DFT results

When Al2IrO6 in P321 is calculated with r2SCAN, the total magnetic moment per atom is 0.00 μB per atom.
When ordered TiGe0.125Si0.875 in P-1 is calculated with r2SCAN, the total magnetic moment per atom is 0.00 μB per atom.